First-principles data

Task: estimate the r2SCAN+rVV10 result for the etch step *HfBr3 + HBr(g) → *HfBr3-Br + H (on 1 O), where Br is shared with Hf and Hf (HBr splitting its H-Br bond; once the site has reacted with 3 HBr) on pristine amorphous HfO2 surface (1.19 nm² cell) (remark: one patch of a glass that a learned potential made; the saddle covers only a later part of the step; the saddle may be that of another motion).
Answer: Hf-Br separation at the saddle point (bond formed in the reaction) 3.99 Å, interatomic Br-H distance in the activated complex (bond cleaved by the reaction) 2.78 Å and lower limit of the imaginary vibrational frequency at the transition state 26 cm^-1

Task: estimate the HSE06 hybrid DFT result for a Pt_Ga center in ordered Ga0.5Al0.5Sb (P-4m2) (an ordered alloy) (remark: a charge may not be stable).
Answer: minimum stable charge state -2 e